{"formula": "Bi4Ga3InS4", "sg": "P1, #1", "xc": "MACE-MPA-0 (machine-learned potential)", "remark": "doubtful: it includes the strain energy of another functional's geometry", "ΔE_f [eV/atom]": -0.3}
{"formula": "YAu4CuGa2", "sg": "P4/mmm", "xc": "PET-OMAD-S (machine-learned potential)", "ΔE_f [eV/atom]": -0.3}
{"formula": "Hf2S4SnTe2", "sg": "Cm, #8", "xc": "r²SCAN-L", "N(E) within ~0.4 eV of E_F [states/eV per atom]": 0.197}
{"formula": "BaS3", "sg": "P-421m, #113", "case": "+1% biaxial strain in the (001) plane", "xc": "vdW-DF-C09", "strain energy per atom [meV per atom]": 1.339, "average of the two in-plane principal stresses (tension taken as positive) [GPa]": 0.887}